First-principles data

We ran r2SCAN+rVV10 on a surface Cu atom (bonded to 9 Cu, and to Zn of the adsorbate; level with the adsorbate-free surface's top heavy atom; one of 3 alike) beside intact adsorbed ZnCl2 on bare Cu(111) (coverage 1.14 per nm²) (remark: at best metastable, as a reacted form is lower) and found that its shortest Cu–Cu bond length is 2.47 angstrom, its longest Cu–Cu bond length is 2.57 angstrom and its interatomic distance of the Cu-Zn bond (substrate to adsorbate) is 2.48 angstrom.